Crystal & Space group & measured & Functional & Result \\
\hline
Ba$_{4}$ZrO$_{6}$ & R$\bar{3}$c & - & DFT (r2SCAN) & volumetric mass density 6.05 g/cm3; energy above the convex hull of competing phases 53 meV/atom; atomization energy per atom 5.91 eV per atom \\
LiMgCd$_{2}$ & I4/mmm & - & DFT (r2SCAN) & volumetric mass density 5.42 g/cm3; energy above the convex hull of competing phases 0 meV/atom; atomization energy per atom 1.54 eV per atom; total DOS at the Fermi energy 0.30 per eV per atom \\
Nb2AsP & P-6m2 & - & DFT (PBEsol) & volumetric mass density 7.41 g/cm3; total DOS at the Fermi energy 0.20 per eV per atom \\
AcI & P63/mmc & - & r2SCAN+rVV10 & volumetric mass density 7.96 g/cm3; energy above the convex hull of competing phases 0 meV/atom; atomization energy per atom 3.88 eV per atom; total DOS at the Fermi energy 0.40 per eV per atom \\
CaNi$_{2}$Pt$_{3}$ & P6/mmm & - & DFT (r2SCAN) & volumetric mass density 12.54 g/cm3; energy above the convex hull of competing phases 63 meV/atom; atomization energy per atom 5.24 eV per atom; total DOS at the Fermi energy 0.58 per eV per atom \\
ScMo$_{2}$B$_{4}$ & Immm & - & DFT (r2SCAN) & volumetric mass density 6.65 g/cm3; atomization energy per atom 6.43 eV per atom; total DOS at the Fermi energy 0.214 per eV per atom \\
CuPt-ordered InGaAs2 & R3m & - & r2SCAN+rVV10 & volumetric mass density 5.49 g/cm3; energy above the convex hull of competing phases 34 meV/atom; atomization energy per atom 3.32 eV per atom \\
Pt$_{2}$NiSi & I4/mcm & - & DFT (r2SCAN) & volumetric mass density 14.76 g/cm3; energy above the convex hull of competing phases 126 meV/atom; atomization energy per atom 5.63 eV per atom; total DOS at the Fermi energy 0.21 per eV per atom \\
SrCu2P4 & I4/mmm & - & DFT (r2SCAN) & volumetric mass density 4.35 g/cm3; total DOS at the Fermi energy 0.26 per eV per atom \\
NaIrPbH$_{6}$ & P4/nmm & - & DFT (r2SCAN) & volumetric mass density 6.92 g/cm3; energy above the convex hull of competing phases -47 meV/atom; atomization energy per atom 3.00 eV per atom \\
LiAs$_{2}$PO$_{7}$ & P2$_{1}$ & - & DFT (r2SCAN) & volumetric mass density 3.29 g/cm3; atomization energy per atom 4.54 eV per atom \\
Li$_{2}$Mg$_{2}$S$_{3}$ & Imm2 & - & DFT (r2SCAN) & volumetric mass density 1.88 g/cm3; energy above the convex hull of competing phases 52 meV/atom; atomization energy per atom 3.76 eV per atom \\
Bi$_{2}$GeO$_{5}$ & Cmc2$_{1}$ & - & DFT (r2SCAN) & volumetric mass density 8.08 g/cm3; energy above the convex hull of competing phases 8 meV/atom; atomization energy per atom 4.36 eV per atom \\
NaZn$_{4}$P$_{3}$ & R$\bar{3}$m & - & DFT (r2SCAN) & volumetric mass density 4.25 g/cm3; energy above the convex hull of competing phases -12 meV/atom; atomization energy per atom 2.53 eV per atom \\
Ba$_{2}$ZnAlGe$_{2}$ & P3m1 & - & DFT (PBEsol) & volumetric mass density 5.23 g/cm3; total DOS at the Fermi energy 0.58 per eV per atom \\
La$_{2}$SnS$_{4}$ & Cc & - & r2SCAN+rVV10 & volumetric mass density 5.13 g/cm3; energy above the convex hull of competing phases 27 meV/atom; atomization energy per atom 5.40 eV per atom \\
RhBe$_{2}$ & I4/mmm & RhBe2 (phase not stated): density = 6.775 g/cm³ (X-ray density) & DFT (r2SCAN) & volumetric mass density 6.79 g/cm3; energy above the convex hull of competing phases 53 meV/atom; atomization energy per atom 4.88 eV per atom; total DOS at the Fermi energy 0.19 per eV per atom \\
TiSi2-type RuAl$_{2}$ & - & density = 6.206 g/cm³ (X-ray) & r2SCAN+rVV10 & volumetric mass density 6.28 g/cm3; energy above the convex hull of competing phases -84 meV/atom; atomization energy per atom 5.48 eV per atom \\
NaAgAl & Cmcm & - & DFT (r2SCAN) & volumetric mass density 3.96 g/cm3; energy above the convex hull of competing phases 12 meV/atom; atomization energy per atom 2.58 eV per atom; total DOS at the Fermi energy 0.27 per eV per atom \\
Re3SnAs6 & I4/mmm & - & r2SCAN+rVV10 & volumetric mass density 10.85 g/cm3; energy above the convex hull of competing phases 9 meV/atom; atomization energy per atom 4.68 eV per atom \\
SnI$_{2}$Cl$_{6}$ & Imm2 & - & rev-vdW-DF2 & volumetric mass density 2.82 g/cm3; energy above the convex hull of competing phases 61 meV/atom \\
TlFeO₂ & I4̄2d, #122 & - & r2SCAN+rVV10 & volumetric mass density 7.54 g/cm3; atomization energy per atom 4.58 eV per atom \\
Na$_{2}$RhH$_{3}$ & Immm & - & r2SCAN+rVV10 & volumetric mass density 3.70 g/cm3; atomization energy per atom 2.80 eV per atom; total DOS at the Fermi energy 0.133 per eV per atom \\
Na$_{2}$PoTe & Cmcm & - & r2SCAN+rVV10 & volumetric mass density 4.77 g/cm3; energy above the convex hull of competing phases 92 meV/atom; atomization energy per atom 2.55 eV per atom \\
AgWO$_{3}$ & Pm$\bar{3}$m & - & DFT (r2SCAN) & volumetric mass density 9.54 g/cm3; energy above the convex hull of competing phases 242 meV/atom; atomization energy per atom 5.48 eV per atom; total DOS at the Fermi energy 0.22 per eV per atom \\
SrGa2AsH2 & P1 & - & DFT (r2SCAN) & volumetric mass density 4.46 g/cm3; energy above the convex hull of competing phases 41 meV/atom; atomization energy per atom 3.00 eV per atom \\
WTeO5 & P21 & - & r2SCAN+rVV10 & volumetric mass density 6.78 g/cm3; energy above the convex hull of competing phases 23 meV/atom; atomization energy per atom 5.38 eV per atom \\
Cs$_{2}$CaSiO$_{4}$ & P2$_{1}$/m & - & DFT (r2SCAN) & volumetric mass density 4.42 g/cm3; atomization energy per atom 5.15 eV per atom \\
BaIn$_{2}$Te$_{4}$ & I$\bar{4}$ & - & r2SCAN+rVV10 & volumetric mass density 5.42 g/cm3; energy above the convex hull of competing phases 58 meV/atom; atomization energy per atom 3.41 eV per atom \\
Li$_{3}$MnCuAs$_{2}$ & P6$_{3}$mc & - & DFT (r2SCAN) & volumetric mass density 4.20 g/cm3; atomization energy per atom 3.11 eV per atom \\
HfZr$_{2}$CdB$_{4}$ & P$\bar{6}$m2 & - & DFT (r2SCAN) & volumetric mass density 8.13 g/cm3; energy above the convex hull of competing phases 25 meV/atom; atomization energy per atom 6.26 eV per atom; total DOS at the Fermi energy 0.37 per eV per atom \\
Pd$_{2}$ZrTe$_{2}$ & I$\bar{4}$2d & - & r2SCAN+rVV10 & volumetric mass density 7.55 g/cm3; energy above the convex hull of competing phases 33 meV/atom; atomization energy per atom 4.72 eV per atom \\